First-principles data

HSE06 run on monoclinic Al2Ba2Cd3Si2Zn (C2) finished: atomic volume = 24.0 Å³ per atom
AM05 run on CsInS2 (I4/mcm) finished: atomic volume = 30.6 Å³ per atom
SevenNet-l3i5 (machine-learned potential) run on BaSrBi2O2Se3 (Cm) finished: atomic volume = 26.4 Å³ per atom
r2SCAN run on Ba2HgO3 (R-3m) finished: atomic volume = 22.7 Å³ per atom
PBEsol run on trigonal strontium calcium nitride SrCa2N2 (P-3m1) finished: atomic volume = 18.1 Å³ per atom
PBEsol+D3(BJ) run on rhombohedral ClFILa (R3m) finished: atomic volume = 25.6 Å³ per atom
r2SCAN run on tetragonal AsLa2S (P4/mmm) finished: atomic volume = 27.6 Å³ per atom
SevenNet-0 (machine-learned potential) run on tetragonal Ti4TaCo5 intermetallic (P4/mmm) finished: atomic volume = 13.4 Å³ per atom
LDA run on monoclinic CdMg3O2S2 (C2) finished: atomic volume = 16.8 Å³ per atom
PBEsol run on CoCu2In2 (P3m1), at 8 GPa finished: atomic volume = 14.9 Å³ per atom
r2SCAN run on tetragonal Ag3Cu intermetallic (P4/mmm) finished: atomic volume = 15.8 Å³ per atom
rVV10 run on Sn2CrMoS8 (P3m1) (remark: not the ground state; doubtful: two programs disagree under rVV10) finished: atomic volume = 20.7 Å³ per atom